Computed values

According to AM05, a (100) film of YFe4Ge2 (about 7 Å thick, with Pb for the outermost Ge) has a work function Φ of 3.9 eV.

At the PBEsol level, the RhPt4Al5 (101) surface (P4/m, No. 83) (5.6 Å slab) shows a surface formation energy of 1.7 J/m^2.